Computed values

Calculations on a surface Ru atom (bonded to 6 Al and 4 Ru, and to Cl of the adsorbate; 0.1 Å above the adsorbate-free surface's top heavy atom; one of 2 alike) beside reacted AlMe2Cl (split into C2H6Al (on Ru) and Cl (on Al and Ru)) on clean RuAl(110) slab (coverage = 1.00/nm2) with r2SCAN ΔSCF on r2SCAN+rVV10 geometries (remark: its lab check passed, but had no case like this; other products may be lower) yield a binding energy offset of the ruthenium 3d5/2 photoemission peak from the substrate's own peak of -0.05 eV, an initial-state term of ΔE_B(Ru 3d5/2) relative to the substrate line of 0.09 eV and a final-state contribution to the Ru 3d5/2 core-level shift relative to the substrate peak of -0.14 eV.